First-principles data

2H-tungsten diselenide, Ruᵢ by DD-RSH-CAM → distance from the Ru atom to its nearest neighbour, Se (charge +2) 2.50 Å, distance from the Ru atom to its nearest neighbour, Se (charge +1) 2.36 Å, distance from the Ru atom to its nearest neighbour, Se (charge 0) 2.33 Å, distance from the Ru atom to its nearest neighbour, Se (charge -1) 2.31 Å, distance from the Ru atom to its nearest neighbour, Se (charge -2) 2.29 Å
tetragonal CaCu₂Si₂ (I4/mmm, tetragonal) by RPBE (remark: not checked against measurements) → Fermi surface area summed over both spins 24.2 Å⁻², mean Fermi velocity 8.30 ×10⁵ m/s, density of states at the Fermi level 0.311 states/(eV atom)